Calculated properties

crystal	case	method	remark	H-Si internuclear distance across the new bond in the optimized product structure [Å]
fluorine-terminated Si(111) surface	reaction H2(g) + F* → H* + HF(g) (exchange with a surface group; the two bonds swap partners) at a surface Si atom, A = 1.15 nm² per surface cell	r2SCAN+rVV10	-	1.49
otherwise clean Si(001)-2×1, with one Ge atom in the nearest like top site that isn't bonded to the site	reaction SiH2* → SiH* + H* (decomposition of an adsorbed fragment; the group's H moves to a surface Si atom that is bonded to its site) bridging neighbouring atoms of two dimers in one row (Si and Si), 2.36 nm² cell	r2SCAN+rVV10	the reference surface relaxed to a lower form	1.49